interstitial B at the coincidence interface of Pnma NiSi(010) with two sheets of graphene, most stable interstitial site that displaces no host atom, one solute atom per 1.13 nm², matched at 4:21 surface cells, rotated by 12.6°, graphene strained by 2.4% and 1%; r2SCAN+rVV10 (remark: not checked against measurements; an idealized interface, with no sites tried inside the graphene); segregation energy relative to an interstitial site in bulk NiSi (negative = favourable) -1.83 eV